Computed values

crystal & symmetry & system & theory & remark & average κ$_{lat}$ (r2SCAN+U, 300 K) [W m⁻¹ K⁻¹] & lowest directional κ$_{L}$ at 300 K (r2SCAN+U, phonon BTE) [W m⁻¹ K⁻¹] & ratio of κ$_{ph}$ along the most conductive direction to that along the least conductive (300 K, Boltzmann equation, r²SCAN+U) \\
\hline
tetragonal Mg$_{4}$VO$_{5}$ & I4/mmm, tetragonal & temperature: 300 & Boltzmann equation in r²SCAN+U & without scattering by spins & 32.4 & 23.78 & 1.54 \\